Calculations on a (11-20)-oriented surface of In2Zn2O5 in R3m, rhombohedral (6.9 Å thick) with hybrid DFT (HSE06) yield an electron affinity of 4.2 eV.

Calculations on a (110)-oriented surface of Ag2GeS2Se in Cmc2_1, orthorhombic (12.0 Å thick) with HSE12s yield an electron affinity of 4.3 eV.